Calculated properties

MgO in Fm-3m, Cd on Mg's site, in its lowest form at each charge | DFT (r2SCAN) (remark: not checked against measurements) | principal value of the isotropic elastic dipole tensor, P, for q = 0 (positive = expansive) 9.3 eV
amorphous TiO2 with 4.1 OH per nm², reaction C5H7O2* + H2O → Hacac + OH* at a full inhibitor layer of acetylacetone (enol) (bound by Hacac + OH* → C5H7O2* + H2O; 2.0 per nm²), 1.46 nm² cell, gas at 10 Pa | transition-state theory on ωB97M-V//r²SCAN+rVV10 (remark: r2SCAN+rVV10 missed its lab check on layers' densities and losses; one patch of a glass that a learned potential made; the loss may only thin the layer) | log10 of the net turnover frequency in s⁻¹ at 150 °C, neglecting competing reactions -3.1 | log10 of the net turnover frequency in s⁻¹ at 250 °C, neglecting competing reactions -1.3 | log10 of the net turnover frequency in s⁻¹ at 350 °C, neglecting competing reactions -0.4 | log10 of the net turnover frequency in s⁻¹ at 450 °C, neglecting competing reactions -0.1
pristine (100) surface of TiN, reaction MoCl5 → MoCl4* + Cl* at a full inhibitor layer of acetylacetone (enol) (bound by Hacac → C5H7O2* + ½ H2; 3.4 per nm²), less one molecule per cell,, 10 Pa gas pressure, 1.78 nm² cell | transition-state theory on r²SCAN+rVV10 (remark: not checked against measurements; an unconfirmed saddle; with estimated vibrations) | log10 of the net turnover frequency in s⁻¹ at 250 °C, neglecting competing reactions 4.1 | log10 of the net turnover frequency in s⁻¹ at 400 °C, neglecting competing reactions 4.1 | log10 of the net turnover frequency in s⁻¹ at 550 °C, neglecting competing reactions 4.0
NH2/H-terminated Si(100)-(2×1) (one of each per dimer, all NH2 on the same side of the dimer row), band of the scissor of NH2 bonded to Hf and Si (one mode per cell) at the reacting site after the step N-H* + HfCl4 → N-HfCl3* + HCl, supercell cross-section 1.2 nm² | DFT-PBEsol (remark: not checked against measurements; the product may have lower forms) | out-of-plane IR intensity per cell 1.3 km/mol
the aqueous cleavage of the Si-Si bond of SiH2(SiH3)-SiH3 (a cluster model of silicon) by HF2⁻, 3 further explicit waters, etchant at 1 mol/L, an alternative to the lowest path found, associative path | LC-ωPBE-D3(BJ)/SMD//B3LYP-D4 (remark: this method missed its lab check) | Gibbs free energy barrier at 25 °C (largest rise from the reactants or any preceding minimum) 125.5 kJ/mol
crystalline Si3Ge (P-4m2) with 7.5×10²⁰ cm⁻³ of N impurities at 2.08% Si-site occupancy, ordered alloy, periodic array of neutral dopants, site beside 4 Si, at the undoped r2SCAN lattice, site symmetry m, no spin-orbit coupling | TASK on r²SCAN geometries (remark: not checked against measurements) | doped-to-undoped conduction band velocity ratio at the filling level for one electron per dopant, corrected for supercell band folding 0.73 | spectral weight of the unfolded conduction band at the hypothetical E_F for n = N_dopant 62 % | relative N weight in conduction-band states at the one-electron-per-dopant filling level 3.3 % | replaced-atom character of the undoped conduction band at the energy corresponding to a filling of one electron per dopant 1.6 %
bare Cu(111), bis(cyclopentadienyl)ruthenium adsorbed on a full inhibitor layer of 3-hexyne (bound by hexyne → C6H9* + ½ H2; 2.7 per nm²), less one molecule per cell,, 1.48 nm² cell, gas at 10 Pa | transition-state theory on r²SCAN+rVV10 (remark: not checked against measurements; with estimated vibrations) | log10(θ) at adsorption-desorption equilibrium for the intact molecule, 250 °C, reactions ignored -4.6
4-atom cluster of indium on an α-cristobalite SiO2(101) slab terminated with 4.9 single silanols nm⁻², prior to any reaction with the substrate | HSE06+D3(BJ)//r²SCAN+rVV10 (remark: the same calculation in r2SCAN+rVV10 missed its lab check; a larger cell may hold a lower, longer shape; the flat form isn't level) | energy of the heaped or upright form less the flat-lying form 0.55 eV
clean tungsten (110) versus OH-terminated amorphous SiO2 (4.1 OH/nm²), initial uptake of Hf(NO3)4 after the inhibitor bis(dimethylamino)dimethylsilane (100 Pa; a layer with a one-molecule gap in each cell wherever it stays), P_prec = 10 Pa | transition-state theory on optB88-vdW//r²SCAN+rVV10 (no better than guessing on published processes) (remark: r2SCAN+rVV10 missed its lab check on sticking probabilities; first steps on ideal surfaces, not a film's selectivity; one patch of a glass that a learned potential made; the slab has a lower form; this approach missed its lab check on selectivity; uptake on SiO2 may be too high; uptake on W(110) may be too high) | lg of the substrate-to-substrate uptake rate ratio, W(110) divided by SiO2, T = 150 °C 0.0 | lg of the substrate-to-substrate uptake rate ratio, W(110) divided by SiO2, T = 250 °C 0.2 | lg of the substrate-to-substrate uptake rate ratio, W(110) divided by SiO2, T = 350 °C 0.9
gas-phase reaction Si(CH3)2(N(CH3)2)2 + Si(NH2)4 → Si(CH3)2(N(CH3)2)(NHSi(NH2)3) + HN(CH3)2, second reactant: a molecular model of an amino group; surface modeled: silicon nitride | PBE0-D3(BJ)//ωB97X-D3(BJ) (remark: not checked against measurements) | enthalpy barrier at 298 K with respect to the free reactants on the singlet potential energy surface 125.7 kJ/mol
a-Al2O3 (7.2 OH/nm²), bis(cyclopentadienyl)dihydridomolybdenum adsorbed on a full inhibitor layer of acetylacetone (enol) (bound by Hacac + OH* → C5H7O2* + H2O; 3.6 per nm²), simulation cell cross-section 1.11 nm² | transition-state theory on rev-vdW-DF2//r²SCAN+rVV10 (remark: not checked against measurements; one patch of a glass that a learned potential made; the slab has a lower form; with estimated vibrations) | k_B T² d ln k_des/dT for molecular desorption at 250 °C 0.45 eV | log10 of the molecular desorption rate constant in s⁻¹ at 150 °C 11.6 | log10 of the molecular desorption rate constant in s⁻¹ at 250 °C 12.7
ferroelectric LiNbO3 in R3c, Na on Li's site | G0W0 from r²SCAN + r²SCAN relaxation energies (remark: the carriers may be the host's own; a charge may not be stable; the host's gap is unsure; the carriers probably lie mostly on the host's atoms; not converged with the cell's size; not checked against measurements) | transition level ε(+3/+4) measured from the VBM 1.16 eV